First-principles data

When the aqueous In(OH)F(H2O)-OIn(OH)2(H2O) + HF reaction (In–O cleavage, In2O3 cluster model) (3 extra explicit H2O, [etchant] = 1 M, incoming ligand coordinates to the metal first) is calculated with ωB97M-V/SMD//B3LYP-D4 (remark: this method missed its lab check; the metal has fewer neighbors than in many solids, so may react far more easily than its film; the metal may hold too few waters; ωB97M-V's barriers on metals are below measured ones; forms with a further bridge, which can be much lower, were left out), the activation free energy at 25 °C (largest rise from the reactants or any earlier minimum) is 45.2 kJ mol⁻¹ and the log₁₀(k_TST/s⁻¹) per bond (25 °C, [etchant] = 1 M) is 4.9.

When one Ne atom in amorphous phase of SiO2 (deepest energy well in a single cell, centered 3.07 Å from the closest atom of the undisturbed matrix, with a closest contact of 3.09 Å between Ne and O) is calculated with rev-vdW-DF2 on r²SCAN+rVV10 geometries (remark: not checked against measurements; a learned potential made the glass), the solution energy (relative to the free gas, negative if bound) is -0.10 eV.